DFT results

According to SOGGA, InAu4La (space group F-43m) has a longitudinal sound velocity v_l (polycrystalline) of 3.379 km s⁻¹, a polycrystalline transverse sound velocity of 1.425 km s⁻¹ and a Debye characteristic temperature from elastic data of 176.1 K. At the PET-OMAD-S (machine-learned potential) level, Al6CuRh (space group Fm-3m) shows a longitudinal sound velocity v_l (polycrystalline) of 5.907 km s⁻¹, a polycrystalline transverse sound velocity of 2.489 km s⁻¹ and a Debye characteristic temperature from elastic data of 344.5 K. At the HSEsol+SOC level, TaCa4SbN6 (space group C2) shows a longitudinal sound velocity v_l (polycrystalline) of 6.205 km s⁻¹, a polycrystalline transverse sound velocity of 3.210 km s⁻¹ and a Debye characteristic temperature from elastic data of 431.1 K. At the PBEsol level, Al2Ga2As3Sb (space group Cmm2) shows a longitudinal sound velocity v_l (polycrystalline) of 4.985 km s⁻¹, a polycrystalline transverse sound velocity of 2.845 km s⁻¹ and a Debye characteristic temperature from elastic data of 325.4 K. According to rev-vdW-DF2, AlIrRuZr (space group F-43m) has a longitudinal sound velocity v_l (polycrystalline) of 5.690 km s⁻¹, a polycrystalline transverse sound velocity of 3.124 km s⁻¹ and a Debye characteristic temperature from elastic data of 415.2 K. According to PBEsol, BiMo3 (space group Pm-3n) has a longitudinal sound velocity v_l (polycrystalline) of 5.128 km s⁻¹, a polycrystalline transverse sound velocity of 2.529 km s⁻¹ and a Debye characteristic temperature from elastic data of 328.8 K. According to PBEsol, In2SeBr2Cl2 (space group Fmmm) has a longitudinal sound velocity v_l (polycrystalline) of 2.306 km s⁻¹, a polycrystalline transverse sound velocity of 1.080 km s⁻¹ and a Debye characteristic temperature from elastic data of 115.5 K. According to rVV10, Pt2TaSe4STe (space group Cm) has a longitudinal sound velocity v_l (polycrystalline) of 3.006 km s⁻¹, a polycrystalline transverse sound velocity of 1.685 km s⁻¹ and a Debye characteristic temperature from elastic data of 195.9 K. According to GAM, ZnCdRb2F6 (space group Fm-3m) has a longitudinal sound velocity v_l (polycrystalline) of 4.608 km s⁻¹, a polycrystalline transverse sound velocity of 2.451 km s⁻¹ and a Debye characteristic temperature from elastic data of 320.7 K. According to PBEsol, Mg4Co3PtSb4 (space group P-43m) has a longitudinal sound velocity v_l (polycrystalline) of 4.741 km s⁻¹, a polycrystalline transverse sound velocity of 2.530 km s⁻¹ and a Debye characteristic temperature from elastic data of 318.1 K. According to PBEsol, ordered Sn0.4Ge0.6 (space group Imm2) has a longitudinal sound velocity v_l (polycrystalline) of 4.145 km s⁻¹, a polycrystalline transverse sound velocity of 2.350 km s⁻¹ and a Debye characteristic temperature from elastic data of 257.8 K. At the HSE12s level, GaCuTeS (space group Cc) shows a longitudinal sound velocity v_l (polycrystalline) of 4.425 km s⁻¹, a polycrystalline transverse sound velocity of 2.433 km s⁻¹ and a Debye characteristic temperature from elastic data of 283.7 K. At the MACE-MPA-0 (machine-learned potential) level, Ba3SiO5 (space group P-43m) shows a longitudinal sound velocity v_l (polycrystalline) of 4.688 km s⁻¹, a polycrystalline transverse sound velocity of 2.448 km s⁻¹ and a Debye characteristic temperature from elastic data of 305.0 K. At the PBEsol level, PdIr2Cr3Zr6 (space group Cmmm) shows a longitudinal sound velocity v_l (polycrystalline) of 5.069 km s⁻¹, a polycrystalline transverse sound velocity of 2.532 km s⁻¹ and a Debye characteristic temperature from elastic data of 329.4 K. At the PET-OMat-S (machine-learned potential) level, SnCu4Pd (space group F-43m) shows a longitudinal sound velocity v_l (polycrystalline) of 4.110 km s⁻¹, a polycrystalline transverse sound velocity of 1.776 km s⁻¹ and a Debye characteristic temperature from elastic data of 247.3 K. At the PBEsol level, Zn6Cu2Ag2LuLa (space group Imm2) shows a longitudinal sound velocity v_l (polycrystalline) of 4.218 km s⁻¹, a polycrystalline transverse sound velocity of 2.183 km s⁻¹ and a Debye characteristic temperature from elastic data of 283.9 K.